r2SCAN meta-GGA run on Na2BaO in P4/nmm, No. 129, (110) slab finished: surface energy per unit area = 0.26 J m⁻²
r2SCAN+rVV10 run on YAlS3 in Pnma, (100) surface finished: surface energy per unit area = 0.87 J m⁻²
r2SCAN meta-GGA run on CuBS2 in Pca21, No. 29, (010) slab finished: surface energy per unit area = 0.27 J m⁻²
r2SCAN meta-GGA run on gamma-TiCu in P4/nmm, (102) surface finished: surface energy per unit area = 2.15 J m⁻²
r2SCAN meta-GGA run on V2Mo3H in I-4m2, No. 119, (116) slab finished: surface energy per unit area = 2.96 J m⁻²
r2SCAN meta-GGA run on PbTi3O7 in P21/m, (100) surface finished: surface energy per unit area = 0.24 J m⁻²
r2SCAN meta-GGA run on Au2Be3 in Cmcm, (110) surface finished: surface energy per unit area = 1.05 J m⁻²
r2SCAN+rVV10 run on Cs2Cd3Te4 in Ibam, No. 72, (001) slab (remark: may be polar) finished: surface energy per unit area = 0.70 J m⁻²
r2SCAN meta-GGA run on Re2B in P63/mmc, No. 194, (20-21) slab finished: surface energy per unit area = 3.39 J m⁻²
r2SCAN meta-GGA run on Ta6MnFe17Ga8 in I4mm, No. 107, (101) slab finished: surface energy per unit area = 2.41 J m⁻²
r2SCAN+rVV10 run on bromellite (beryllia), (11-20) slab finished: surface energy per unit area = 1.84 J m⁻²
r2SCAN meta-GGA run on RaPbF6 in R-3, No. 148, (41-50) slab finished: surface energy per unit area = 0.31 J m⁻²
r2SCAN meta-GGA run on ScSbO4 in P2/c, No. 13, (110) slab finished: surface energy per unit area = 1.50 J m⁻²
r2SCAN meta-GGA run on ZnMoN2 in P63mc, No. 186, (0001) slab (remark: may be polar) finished: surface energy per unit area = 1.80 J m⁻²
r2SCAN+rVV10 run on Be3H2F4 in C2, No. 5, (311) slab finished: surface energy per unit area = 0.77 J m⁻²
r2SCAN meta-GGA run on Tl2Ru2O7 in Fd-3m, (211) surface finished: surface energy per unit area = 1.09 J m⁻²